Calculated properties

optB88-vdW on rev-vdW-DF2 geometries predicts that an ordered monolayer of the alkyne C14H26 (R-C≡CH → RCC* + ½ H2, R = dodecyl) on bare Cu(100) (3.94 molecules per nm², 1 per cell) (remark: this kind of calculation missed its lab check; such changes were mostly too negative; noisy by about 0.05 eV) has an overlayer-induced change in work function ΔW of -1.51 eV.
DFT-HSE06 gives the (C_O–H_i) defect complex in m-hafnia (in its lowest form at each charge) (remark: not checked against measurements) a V_rel (q = +1, E_F = VBM) of 2.2 Å^3, a relaxation volume of the defect with charge +1, electron chemical potential at the CBM of 2.3 Å^3, a sensitivity of the defect formation energy to biaxial tensile strain in the (001) plane, charge state +1, electron chemical potential at the VBM of -104 meV/% and a linear coefficient of E_f(ε) for uniaxial stress in the [100] direction, ε > 0 in tension, charge state +1, ε_F at the VBM of -3 meV/%.
optB88-vdW//rev-vdW-DF2 gives the surface reaction CH3CH* + O* ⟶ CH3C* + OH* on the Mo(321) slab (remark: not checked against measurements) an energy of reaction with all species adsorbed separately of 0.00 eV.
ωB97M-V//r2SCAN+rVV10 with a CCSD(T) cluster correction predicts that the etch step (*O)3SiF + HCl(g) → (*O)2SiClF + *OH (HCl breaking the Si-O back bond) on amorphous SiO2 surface with an OH density of 4.1 nm⁻² (at a site where one Si atom starts bonded to F at 1.59, O at 1.60, O at 1.63, O at 1.63 Å, 1.45 nm² cell) (remark: r2SCAN+rVV10 missed its lab check on barriers; one patch of a glass that a learned potential made; one site of one small amorphous model; the reference surface relaxed to a lower form; the surface is metastable, as it has a lower form) has an E(TS) − E(adsorbed state) of 1.55 eV, a transition-state energy relative to the separated reactants of 1.19 eV and a reverse barrier of 1.63 eV.
DFT-r2SCAN predicts that an O atom (neighbours Ga at 1.88 Å (which has 5 O), Ga at 1.89 Å (5 O), Ga at 2.02 Å (5 O); H at 2.18 Å; 2.18 Å from the defect) at interstitial H (charge 0; as H on metal; nearest metals Zn at 2.0 Å, Ga at 2.1 Å, Ga at 2.6 Å, Ga at 2.9 Å and Ga at 3.2 Å) in a-In–Ga–Zn–O with cation ratio In:Ga:Zn = 1:4:1 (remark: a learned potential made the glass; this form is never the stable one in HSE06) has a contact hyperfine parameter for O-17 of -48.0 MHz, a smallest-magnitude ¹⁷O A-tensor principal component of -26.0 MHz, a principal ¹⁷O HFCC (middle in magnitude) of -27.0 MHz and a ¹⁷O hyperfine tensor eigenvalue of greatest magnitude of -93.0 MHz.
LDA on r2SCAN+rVV10 geometries predicts that a free-standing (100) film of 6 cation layers cut from polar orthorhombic (Pca21) ZrO2 (polar axis c, with 3 H2O taken up on each face per 26 Å² cell) (remark: the same calculation in r2SCAN+rVV10 missed its lab check) has a surface energy σ (mean of both faces, relative to the crystal and free H2O at 0 K) of -1.04 J m⁻² and a reaction energy per H2O taken up by the bare film (negative if exothermic) of -1.486 eV.
transition-state theory on rev-vdW-DF2//r2SCAN+rVV10 gives the reaction O-H* + HfCl4 → O-HfCl3* + HCl on amorphous InGaZnO4 with 6.9 OH per nm² (1.16 nm² cell, gas at 10 Pa) (remark: this method missed its lab check on sticking probabilities; includes a rearrangement of the surface; one patch of a glass that a learned potential made; the adsorbed molecule has a nearly broken bond; the slab has a lower form) a log10 of the site-normalized net reaction rate in s⁻¹ at 150 °C, with competing channels neglected of -2.4, a log10 of the site-normalized net reaction rate in s⁻¹ at 250 °C, with competing channels neglected of 0.5, a log10 of the site-normalized net reaction rate in s⁻¹ at 350 °C, with competing channels neglected of 2.5 and a log10 of the site-normalized net reaction rate in s⁻¹ at 450 °C, with competing channels neglected of 3.7.
ωB97M-V/C-PCM//B3LYP-D4 predicts that the aqueous Sn(OH)3-OSn(OH)3 + HF + H3O⁺ reaction (Sn–O cleavage, SnO2 cluster model) (3 further explicit waters, etchant at 1 mol/L, its parts already together, a path on which the metal first binds the new group) (remark: this method missed its lab check; the change with temperature is unreliable; the metal has fewer neighbors than in many solids, so may react far more easily than its film; the metal may hold too few waters; ωB97M-V's barriers on metals are below measured ones; forms with a further bridge, which can be much lower, were left out) has a log10 of the Eyring rate constant per bond (s⁻¹) at 80 °C and 1 M preassociated etchant of 6.0.
r2SCAN+rVV10 predicts that the reaction P(SiH3)3(g) → P(SiH3)2* + SiH3* (dissociative adsorption) at two bonded surface atoms (bare Si and bare Si) on otherwise hydrogen-terminated Si(110) surface (1.25 nm² cell) (remark: not checked against measurements) has an adsorption energy before reaction (negative if bound) of -1.17 eV and a reaction energy relative to the separated reactants of -2.18 eV.
LAK on r2SCAN geometries gives a Zn atom (neighbours O at 1.90, 1.98 and 1.99 Å; H at 1.80 Å; nearest metal Zn at 2.70 Å; 1.8 Å from the defect) at an O vacancy holding one H (charge 0; as H on metal; the missing O was bonded to 1 In, 1 Ga and 1 Zn; nearest metals Zn at 2.0 Å, Ga at 2.2 Å, In at 2.2 Å, Ga at 3.0 Å and Zn at 3.5 Å) in a-In–Ga–Zn–O with cation ratio In:Ga:Zn = 2:1:1 (remark: not checked against measurements; a learned potential made the glass; the structure isn't a minimum in HSE06; it may ionize in a larger cell; the isotropic part lacks core polarization; this form is never the stable one in HSE06) an isotropic ⁶⁷Zn hyperfine coupling constant of 28.4 MHz, a principal ⁶⁷Zn hyperfine coupling constant of smallest magnitude of 25.0 MHz, an intermediate-magnitude principal value of the ⁶⁷Zn hyperfine tensor of 26.1 MHz and a largest-magnitude ⁶⁷Zn A-tensor principal component of 34.1 MHz.
LAK + Boltzmann transport with a constant relaxation time predicts that ScPt2Sn intermetallic (No. 225) (r2SCAN structure) (remark: the same calculation in r2SCAN missed its lab check on Hall coefficients for a constant mean free path; the lattice has imaginary phonons at 295 K in one or more functionals) has a 295 K ordinary Hall coeff. (low field, − for electrons, + for holes) of 0.752 ×10⁻¹⁰ m³/C.
DFT-r2SCAN gives F segregant at the Σ3 (112)[1-10] STGB in bcc W (one solute atom per 0.74 nm²) (remark: not checked against measurements) a surface segregation energy from a substitutional site in bulk W, solute left at its as-cleaved site (negative if bound) of -5.98 eV.
DFT-r2SCAN gives layered hexagonal (held flat) Zn0.67Mg0.33O with Be on 16.7% of the cation sites (stress-free, one quasi-random Zn24Mg16Be8O48 cell) (remark: not checked against measurements) a total energy difference with respect to the wurtzite phase of 104.7 meV per formula unit.
RPBE gives C trapped at a vacancy in iron (Fe) (No. 229) (ferromagnetic, C next to 5 Fe) a Bader charge on C of -0.95 e, a QTAIM atomic basin volume of C of 9.8 Å^3, a magnetic moment on the C atom of 0.17 μ_B and a net magnetic moment change vs. the perfect lattice of -1.2 μ_B.
DFT-r2SCAN gives O-deficient, Bi-doped monoclinic Hf0.5Zr0.5O2 (P21/c), 18.8% of cation sites holding Bi and 4.69% of O sites empty for charge neutrality (stress-free, one quasi-random Hf13Zr13Bi6O61 cell) (remark: not checked against measurements) a mean optical dielectric constant of 4.93.
LAK ΔSCF on r2SCAN geometries predicts that an O atom (neighbours Ga at 1.80 Å (which has 4 O), Ga at 1.90 Å (5 O), In at 2.04 Å (5 O); 3.96 Å from the defect) at interstitial H (charge -1; as H on metal; nearest metals Ga at 1.7 Å, In at 1.7 Å, Ga at 2.6 Å, In at 2.9 Å and In at 3.4 Å) in amorphous In-Ga oxide (In:Ga = 3:1) (remark: not checked against measurements; a learned potential made the glass; usually not the lowest form at this charge; includes a lasting rearrangement of the glass; without the cell's charged background, about 0.2 eV higher per unit of positive charge) has an O 1s chemical shift in binding energy, referenced to the average of all O sites in the defect-free film of 0.02 eV.
optB88-vdW//rev-vdW-DF2 predicts that the reaction CH3NCH2* → CH2NCH2* + H* on Ir(111) (remark: not checked against measurements) has an energy of reaction with all species adsorbed separately of 0.23 eV.
DFT-r2SCAN predicts that interstitial C in zinc-blende SiGe (F-43m) (an ordered alloy, in its lowest form at each charge) (remark: not checked against measurements) has an algebraically smallest eigenvalue of P_ij, the elastic dipole tensor, in the 0 charge state (positive if the crystal expands) of -5.0 eV, an intermediate eigenvalue of the elastic dipole tensor in charge state 0 (positive for lattice expansion) of 5.0 eV and a maximum eigenvalue of the elastic dipole tensor P_ij for q = 0 (positive = expansive) of 15.2 eV.
DFT-r2SCAN predicts that an O atom (bonded to 3 In and 1 Ga; to 4 In without the defect; 3.76 Å from the defect) at interstitial H (charge -1; as a hydroxyl; nearest metals In at 2.7 Å, In at 2.8 Å, In at 2.9 Å, In at 3.0 Å and Zn at 3.1 Å) in a-In–Ga–Zn–O with cation ratio In:Ga:Zn = 3:1:1 (remark: such values missed their lab check; a learned potential made the glass; metals trap two of the electrons, and in HSE06 such forms are almost never as stable as charge +1; includes a lasting rearrangement of the glass) has a ¹⁷O quadrupole coupling C_Q (eQV_zz/h) of 4.84 MHz and an electric-field-gradient (EFG) asymmetry η of 0.05.
rev-vdW-DF2 predicts that CH3C(CH2)CH2 adsorbed on Al-terminated Al3Ta(110) has a nearest surface Al distance from adsorbate C of 2.17 Å and a maximum C-C bond length within the adsorbate of 1.50 Å.
r2SCAN+rVV10 gives TiCl4 adsorbed at the fluorinated (10-10) face of wurtzite ZnO, 11.9 F per square nanometre (coverage 0.75 per nm², intact) (remark: partly dissociated, with a bond stretched by over 18%; the surface is metastable, as it has a lower form; at best metastable, as a reacted form is lower in r2SCAN+rVV10; a bond of the surface opens) an adsorption-induced deformation energy of the surface of 3.25 eV, a distortion energy of the adsorbate, E_dist,ads of 2.78 eV, an E_int between the deformed adsorbate and surface of -7.96 eV, a nonlocal dispersion contribution to the adsorption energy of -0.73 eV, a ΔE_ZPE on adsorption of 0.03 eV and a highest harmonic vibrational frequency of the adsorbate of 623 cm-1.
DFT-r2SCAN gives the Σ51 (117)[1-10] symmetric tilt grain boundary in fluorite CoSi2 (remark: not checked against measurements; may depend on the cell's size) a grain boundary formation energy of 1.118 J m⁻² and an excess volume per unit interface area of 0.10 Å.
PBEsol + Landauer transport predicts that the (11-26) twin boundary of MoP with the WC structure (remark: the same calculation in r2SCAN missed its lab check on pure metals' clean boundaries) has a RA of 1.61 fΩ m², a mean probability of electron backscattering at the interface of 54.6 % and an area-normalized Landauer conductance of 0.3384 ×10¹⁵ S/m².
TASK gives nitrogen vacancy near the interface of silicon (001) with Si4O5N2 (0.6 Å into the Si from interface 1, at a site bonded to 3 Si) (remark: one site in one model; one charge is only metastable; the carrier is trapped on other atoms nearby; the same calculation in HSE06 missed its lab check) a +1/0 trap level above the silicon valence band edge of -0.17 eV.
DD-PBE0 on HSE06 geometries predicts that the (N_O–Vac_Al) defect complex in alpha-aluminum oxide (No. 167) (charge -1, spin 1/2, about C1 symmetry) has a net spin magnetization summed over all Al sites of 0.01 electrons, a net spin magnetization summed over all N sites of 0.85 electrons and a net spin magnetization summed over all O sites of 0.14 electrons.
DFT (LDA) predicts that a bilayer of MoSSe (S-Mo-Se from the bottom) on MoSSe (Se-Mo-S from the bottom) sliding from AbA BcB to AbA CaC stacking (sites lettered from the bottom, anions in capitals) (remark: not checked against measurements) has a formation energy of a shear domain wall within the FK model of 1.109 eV/nm, a formation energy of a tensile domain wall within the FK model of 1.772 eV/nm and a tensile DW width (FK model) of 5.41 nm.
ωB97M-V//r2SCAN+rVV10 gives SiCl4 adsorbed on GaAs(100)-(2×2), ending in As-S pairs (coverage 0.78 per nm², intact) (remark: not checked against measurements) an adsorption energy E_ads (negative = exothermic) of -0.63 eV.
DFT-PBEsol predicts that aluminum and niobium co-doped tetragonal-phase HfO2 (P42/nmc), at 6.25% and 6.25% of cation sites, respectively (clamped to the polar phase's (001) plane at +2% biaxial strain, in its own lowest orientation, one quasi-random Hf28Al2Nb2O64 cell) (remark: not checked against measurements; the tetragonal cell is distorted, and is tetragonal only on average) has a mean optical dielectric constant of 5.00.
DFT-r2SCAN gives an H atom (neighbours Zn at 1.69 Å (which has 4 O), In at 2.06 Å (5 O); nearest O at 2.23 and 2.48 Å) with the most spin in its sphere at interstitial H (charge 0; as H on metal; nearest metals Zn at 1.7 Å, In at 2.1 Å, In at 2.5 Å, Zn at 2.9 Å and Zn at 3.0 Å) in amorphous In-Zn oxide (In:Zn = 1:2) (remark: a learned potential made the glass; the structure isn't a minimum in HSE06; this form is never the stable one in HSE06) a s-channel spin population in the atom's projector augmented-wave sphere of 0.162 electrons.
r2SCAN with HSE06 band edges predicts that a La_Zr center in ordered Hf0.5Zr0.5O2 (No. 65) (remark: a further charge may be stable; this method missed its lab check) has a max. stable charge state q of 0.00 e and a lowest thermodynamically stable charge state of -1 e.
DFT-r2SCAN predicts that wurtzite AlN doped with 16.7% La on the cation sites ((0001) film at -2% biaxial strain, one quasi-random Al40La8N48 cell, single domain) (remark: the same calculation in r2SCAN+rVV10 missed its lab check) has a d33,f (clamped film, out-of-plane) of 2.45 pm/V.
ωB97M-V//ωB97X-D3(BJ) gives dissociative electron ionization of gaseous Ag(allyl) to Ag⁺, an allyl radical and 2 electrons (remark: not checked against measurements; unsure, as CCSD(T) disagrees) a thermochemical reaction threshold ΔE(0 K) of 8.52 eV.